Computed values

Task: estimate the DFT (r2SCAN) result for the (0001) facet of fully lithiated graphite (LiC6).
Answer: non-dissociative H2 adsorption energy with the r2SCAN functional -0.06 eV

Task: estimate the DFT (r2SCAN) result for the (0001) surface of Ru5Os3PdPt (R3m).
Answer: non-dissociative H2 adsorption energy with the r2SCAN functional -0.12 eV

Q: What does DFT (r2SCAN) give for a Ba1 O5 Si1 Sr2(101) slab (I4/mcm)?
A: The non-dissociative H2 adsorption energy with the r2SCAN functional is -0.17 eV.

Task: estimate the DFT (r2SCAN) result for a Na3 Nb4 O12 Sr1(10-14) slab (R-3c).
Answer: non-dissociative H2 adsorption energy with the r2SCAN functional -0.13 eV

Task: estimate the DFT (r2SCAN) result for a Bi2 O9 Re2(100) slab (Pbcn).
Answer: non-dissociative H2 adsorption energy with the r2SCAN functional -0.15 eV

Task: estimate the DFT (r2SCAN) result for a Bi3 Li7 Pt2(0001) slab (P-3m1).
Answer: non-dissociative H2 adsorption energy with the r2SCAN functional -0.19 eV

Task: estimate the DFT (r2SCAN) result for a KSbO3-type La3Ir3O11(110) slab.
Answer: non-dissociative H2 adsorption energy with the r2SCAN functional -0.80 eV

Task: estimate the DFT (r2SCAN) result for a Cd2 Mg1 Se3(010) slab (Imm2).
Answer: non-dissociative H2 adsorption energy with the r2SCAN functional -0.06 eV

Q: What does DFT (r2SCAN) give for a Ca1 La1 P1 Te1(11-20) slab (R3m)?
A: The non-dissociative H2 adsorption energy with the r2SCAN functional is -0.17 eV.

Q: What does DFT (r2SCAN) give for the (110) surface of Rh2Pd6ZnIn7 (P4/mmm)?
A: The non-dissociative H2 adsorption energy with the r2SCAN functional is -0.53 eV.

Task: estimate the DFT (r2SCAN) result for a Ge1 Sc4 Te3(201) slab (Cmmm).
Answer: non-dissociative H2 adsorption energy with the r2SCAN functional -0.21 eV

Q: What does DFT (r2SCAN) give for a Ga31 Ho16 Sb1(101) slab (Cm)?
A: The non-dissociative H2 adsorption energy with the r2SCAN functional is -0.24 eV.